DFT results

According to DFT-r2SCAN, Ti₅Si₂As (I4/mcm, #140) has an EFG Vzz (Si) of 2.45 ×10²¹ V/m², an electric field gradient asymmetry η at the silicon nucleus of 0.56, an EFG Vzz (As) of 4.42 ×10²¹ V/m², an electric field gradient asymmetry η at the arsenic nucleus of 0.00, an abs(CQ) for As of 33.2 MHz and a frequency of the uppermost As NQR line of 16.6 MHz. According to DFT-r2SCAN, Sr₂Cu₃GaAl₄ (P4̄m2, #115) has a Sr 4d projected DOS at the Fermi level (states/eV per Sr atom) of 0.54, a Cu 3d projected DOS at the Fermi level (states/eV per Cu atom) of 0.099, a Ga 4s projected DOS at the Fermi level (states/eV per Ga atom) of 0.042, a Ga 4p projected DOS at the Fermi level (states/eV per Ga atom) of 0.26 and an Al 3p projected DOS at the Fermi level (states/eV per Al atom) of 0.49. According to DFT-r2SCAN, Nb₂VSi₆ (C222, #21) has an average imaginary part of the interband relative permittivity (800–2500 nm) of 16. At the r2SCAN+U+rVV10 level, Tl₂InVCl₆ (P1̄, #2) shows a mean Bader atomic volume of thallium of 32.3 Å3, a mean Bader atomic volume of indium of 27.9 Å3, a mean Bader atomic volume of vanadium of 9.3 Å3 and a mean Bader atomic volume of chlorine of 29.0 Å3.